compound  symmetry  case  theory  remark  result
BaCo3Pb2  P6/mmm  -  HISS  doubtful: the cell isn't fully relaxed  density of states within about 0.4 eV of the Fermi level 0.462 states/eV per atom; spin polarisation near the Fermi level -15.40 %; shear modulus (Hill average) 7.20 GPa; Young's modulus (Hill average) 20.68 GPa; elastic constant C11 60.59 GPa; elastic constant C12 59.63 GPa
PtNiNb2Ge2  P21/c, #14  (2+2) SL  GGA-PBEsol  -  density of states within about 0.4 eV of the Fermi level 0.590 states/eV per atom
ZrScAl  P3m1  2 + 2 superlattice  LDA  -  density of states within about 0.4 eV of the Fermi level 1.075 states/eV per atom
Hf2Ga  I4/mcm  -  MS-B86bl  -  density of states within about 0.4 eV of the Fermi level 1.009 states/eV per atom
Hf4PdCu  Cmmm  -  r²SCAN  -  density of states within about 0.4 eV of the Fermi level 0.599 states/eV per atom
RhZnTi4  P4/mmm, #123  (1+1) SL  LDA  -  density of states within about 0.4 eV of the Fermi level 0.768 states/eV per atom
Cr2WReTa4  Pmm2, #25  -  HSE06  -  density of states within about 0.4 eV of the Fermi level 0.573 states/eV per atom
Y5P  R-3m, #166  -  r²SCAN+D3(BJ)-ATM  -  density of states within about 0.4 eV of the Fermi level 1.226 states/eV per atom